Computed values

ScZrSnN [P63mc] (on the lattice of ScTiSnN) was studied in r2SCAN meta-GGA, where its near-Fermi-level density of states (DOS, window half-width ≈ 0.2 eV) equals 0.342 states/eV per atom.

cubic TiCuAl6 [Fm-3m] was studied in LDA (VWN), where its near-Fermi-level density of states (DOS, window half-width ≈ 0.2 eV) equals 0.414 states/eV per atom.

cubic Pb5Si3 [P-43m] was studied in DFT-LDA, where its near-Fermi-level density of states (DOS, window half-width ≈ 0.2 eV) equals 0.171 states/eV per atom.

orthorhombic Ta4CuNiAl4 [Amm2] was studied in r²SCAN+rVV10, where its near-Fermi-level density of states (DOS, window half-width ≈ 0.2 eV) equals 0.569 states/eV per atom.

MgTaPt2 [Pmm2] was studied in DFT-LDA, where its near-Fermi-level density of states (DOS, window half-width ≈ 0.2 eV) equals 0.537 states/eV per atom and its mean Fermi velocity ⟨vF⟩ equals 5.261 10⁵ m/s.

Within HSE06 hybrid DFT, tetragonal TaNiGe2 [P4/mmm] is found to have a near-Fermi-level density of states (DOS, window half-width ≈ 0.2 eV) of 0.681 states/eV per atom and a mean Fermi velocity ⟨vF⟩ of 3.493 10⁵ m/s.

Within r2SCAN meta-GGA, L10 VPt ((001) in-plane biaxial strain of +2%) is found to have a near-Fermi-level density of states (DOS, window half-width ≈ 0.2 eV) of 0.731 states/eV per atom, a mean Fermi velocity ⟨vF⟩ of 4.234 10⁵ m/s, an E(ε) − E(0) of 18.07 meV per atom and an average in-plane stress (tensile positive) of 9.389 GPa.

Within r²SCAN+D3(BJ), rhombohedral Pt5Zn3 [R-3m] is found to have a near-Fermi-level density of states (DOS, window half-width ≈ 0.2 eV) of 0.406 states/eV per atom.

orthorhombic Nb2WCN2 [Amm2] (shear strain of +3% between the [010] and [001] directions) was studied in SOGGA, where its near-Fermi-level density of states (DOS, window half-width ≈ 0.2 eV) equals 0.177 states/eV per atom, its E(ε) − E(0) equals 5.923 meV per atom and its shearing stress (τ) equals 6.120 GPa.

Within HSE06 hybrid DFT, orthorhombic MnCo2Sn3 [Cmmm] ((100) in-plane biaxial strain of +2%) (remark: doubtful: it relaxed to a cell whose proportions differ from the given one's by over 8%) is found to have a near-Fermi-level density of states (DOS, window half-width ≈ 0.2 eV) of 0.271 states/eV per atom, a spin polarisation of the electronic states near the Fermi level of 27.73 %, a maximum site-projected spin moment of 4.063 μB, an E(ε) − E(0) of 6.487 meV per atom and an average in-plane stress (tensile positive) of 2.654 GPa.

YZr2Ni2 [I4/mmm] (on the lattice of YTa2Ni2) was studied in DFT-LDA, where its near-Fermi-level density of states (DOS, window half-width ≈ 0.2 eV) equals 1.228 states/eV per atom.

Within BLYP, monoclinic ZrTaMoSi6 [P2] is found to have a near-Fermi-level density of states (DOS, window half-width ≈ 0.2 eV) of 0.329 states/eV per atom.

cubic Pd2AuSn [Fm-3m] was studied in LAK, where its near-Fermi-level density of states (DOS, window half-width ≈ 0.2 eV) equals 0.400 states/eV per atom and its mean Fermi velocity ⟨vF⟩ equals 9.318 10⁵ m/s.

cubic BaSrCaFeS6 [F-43m] was studied in mBEEF, where its near-Fermi-level density of states (DOS, window half-width ≈ 0.2 eV) equals 0.526 states/eV per atom, its spin polarisation of the electronic states near the Fermi level equals -46.51 % and its maximum site-projected spin moment equals 2.479 μB.

monoclinic CsVTe2 [C2/c] was studied in vdW-DF-cx, where its near-Fermi-level density of states (DOS, window half-width ≈ 0.2 eV) equals 0.816 states/eV per atom, its spin polarisation of the electronic states near the Fermi level equals 96.79 % and its maximum site-projected spin moment equals 1.969 μB.

Within HSE06 hybrid DFT, orthorhombic Hf3TiCN3 [Pmmm] is found to have a near-Fermi-level density of states (DOS, window half-width ≈ 0.2 eV) of 0.292 states/eV per atom, a polycrystalline shear modulus in the Voigt-Reuss-Hill approximation of 190.5 GPa, an isotropic Young's modulus in the Voigt–Reuss–Hill (VRH) scheme of 464.2 GPa, a Poisson's ratio (Voigt–Reuss–Hill average) of 0.218, a longitudinal wave velocity of the polycrystalline aggregate of 6.723 km/s and a speed of sound (shear waves, polycrystal) of 4.035 km/s.

Within r2SCAN meta-GGA, tetragonal MgCuZnCdSe4 [I-4] is found to have a near-Fermi-level density of states (DOS, window half-width ≈ 0.2 eV) of 0.692 states/eV per atom.

WCu4 [I4/m] was studied in vdW-DF-C09, where its near-Fermi-level density of states (DOS, window half-width ≈ 0.2 eV) equals 0.703 states/eV per atom.

TiTaNi2Al4 [Pmm2] (-3% uniaxial strain along [001], other dimensions held) was studied in DFT-LDA, where its near-Fermi-level density of states (DOS, window half-width ≈ 0.2 eV) equals 0.700 states/eV per atom.

hexagonal HfTiAsP [P6_3mc] was studied in DFT-LDA, where its near-Fermi-level density of states (DOS, window half-width ≈ 0.2 eV) equals 0.312 states/eV per atom.

Ti2V2C3 [I4/mmm] was studied in r2SCAN meta-GGA, where its near-Fermi-level density of states (DOS, window half-width ≈ 0.2 eV) equals 0.605 states/eV per atom.

tetragonal LaPdGaN [P4/nmm] was studied in optB88-vdW, where its near-Fermi-level density of states (DOS, window half-width ≈ 0.2 eV) equals 0.325 states/eV per atom.

trigonal ReMoS3Te [P3m1] was studied in HSE06+D3(BJ), where its near-Fermi-level density of states (DOS, window half-width ≈ 0.2 eV) equals 0.273 states/eV per atom.

hexagonal Zr2Cd [P6_3/mmc] was studied in vdW-DF-cx, where its near-Fermi-level density of states (DOS, window half-width ≈ 0.2 eV) equals 1.516 states/eV per atom.